{"compound": "Y2Pd2Pb", "space_group": "P4/mbm", "system": "(100) surface, 7.7 Å film", "method": "r2SCAN", "mean distance to the nearest neighbour [Å]": 2.867, "distance between the film's outermost nuclei [Å]": 5.972, "shortest distance between two atoms [Å]": 2.778}
{"compound": "(110)-oriented TaZrCN surface", "space_group": "P4/mmm", "system": "film thickness 9.0 Å", "method": "PBEsol", "mean distance to the nearest neighbour [Å]": 2.155, "distance between the film's outermost nuclei [Å]": 6.856, "shortest distance between two atoms [Å]": 2.034}
{"compound": "CdI2-type platinum dioxide", "system": "nanosheet, 2L", "method": "LDA", "cleavage energy [J/m²]": 0.22}
{"compound": "WSiC2", "space_group": "P6_3mc", "system": "neutral point defect V_W, supercell of 32 atoms", "method": "RPBE", "density of states within about 0.4 eV of the Fermi level [states/eV per atom]": 0.316}